Calculated properties

crystal, symmetry, method, remark, cell volume per atom [Å3/atom]
BaZn3Si, I4mm, DFT-r2SCAN, doubtful: two programs disagree under PBEsol, 21.0
Rb4AuCl3, Pm-3m, DFT-PBEsol, -, 36.4
Fe3Sn2Pb, P-6m2, DFT-PBEsol, -, 17.8
NaGaTe₂, "P3̄m1, #164", DFT-r2SCAN, -, 27.5